Formula; Symmetry; System; Method; Result
BBaBiS4; C2/m, no. 12; conduction-band electrons; HSE06 with spin–orbit coupling; "(S²σ/τ)_max at T = 300 K 24 ×10¹⁰ W/(m K² s); (S²σ/τ)_max at T = 600 K 47 ×10¹⁰ W/(m K² s); (S²σ/τ)_max at T = 900 K 61 ×10¹⁰ W/(m K² s)"
Ca3Al2Ge3O12; Ia-3d; -; r2SCAN; formation energy from the elements -2.78 eV per atom
copper(II) sulfate; P21/m, no. 11; at 300 K; r2SCAN+rVV10; "frequency at 50% cumulative lattice thermal conductivity for 100 nm grains 55 cm^-1; frequency at 90% cumulative lattice thermal conductivity for 100 nm grains 200 cm^-1"
Sc2SnTe4; C2/m, no. 12; -; HSE06 with spin–orbit coupling; "undoped conductivity-to-relaxation-time ratio in the third most conductive principal direction at 300 K 0.0058 ×10¹⁸ per Ω m s; undoped conductivity-to-relaxation-time ratio in the third most conductive principal direction at 600 K 0.23 ×10¹⁸ per Ω m s; undoped conductivity-to-relaxation-time ratio in the third most conductive principal direction at 900 K 1.1 ×10¹⁸ per Ω m s"